Simulation summary

- MnF2 (P4_2/mnm, tetragonal), constrained to the NiF2 lattice: PBE (remark: doubtful: it relaxed to a cell whose proportions differ from the given one's by over 8%) largest spin moment on one atom 4.364 μB [observed: unstrained MnF2 (rutile, P42/mnm): ordered moment = 5 μB (for Mn)]
- CaMnN2 (P6_3/mmc, hexagonal), under biaxial strain of +1% in the (11-20) plane: PBE largest spin moment on one atom 2.859 μB, energy relative to the unstrained cell 2.303 meV/atom, mean in-plane stress, positive in tension 3.605 GPa